First-principles data

- CuNa₂KF₈ [P1̄, no. 2]: DFT-r2SCAN hole effective mass along the b axis 7.2 m0, hole effective mass m_h* at 19° from the (001) normal 40 m0
- InLaO₃ [R3̄c, no. 167]: DFT-r2SCAN linear pressure coefficient of E_g 43.4 meV/GPa, computed band-gap deformation potential dE_g/d ln V -6.54 eV, computed direct-gap volume deformation potential a_V -6.54 eV, inverse volume compressibility 151 GPa
- In₃Au₂IrYGd₂ [Amm2, no. 38]: DFT-r2SCAN Fermi-level density of states g(E_F) in the presence of SOC 0.54 per eV per atom
- InSc₂Na₃S₆ [C2/m, no. 12]: DFT-r2SCAN computed direct gap E_g^dir 2.42 eV
- ZnRaOS [Cmcm, no. 63]: DFT-HSE06 computed energy gap 3.30 eV
- wilhelmkleinite (ZnFe₂As₂O₁₀H₂): r2SCAN+U EFG V_zz (H) 3.59 ×10²¹ V/m², asymmetry parameter of the electric field gradient at H 0.06, unsigned quadrupole coupling constant (QCC) of H 0.248 MHz, frequency of the uppermost H NQR line 0.189 MHz, EFG V_zz (As) -2.07 ×10²¹ V/m², asymmetry parameter of the electric field gradient at As 0.12
- monoclinic metaboric acid (HBO₂): r2SCAN+rVV10 electron effective mass m_e* at 11° to [101] 0.48 m0, electron effective mass m_e* at 12° to [101̄] 0.60 m0, electron effective mass along the b axis 0.66 m0
- Pr2O2(CN2) [P-3m1]: DFT-r2SCAN m_e* 1.10 m0